Simulation summary

W substituting for Si at the (101) twin boundary in MnP-type NiSi, most stable site, one solute atom per 1.01 nm² / r2SCAN / shortest W-Ni distance from the solute 2.40 Å / shortest W-Si distance from the solute 2.76 Å / Bader charge of the W solute 0.87 e / Voronoi volume of the W solute 14.5 Å³